First-principles data

| Formula | Symmetry | Functional | Volume [Å3/atom] |
|---|---|---|---|
| tetragonal La3CaMg2 | P4/mmm | r²SCAN | 34.5 |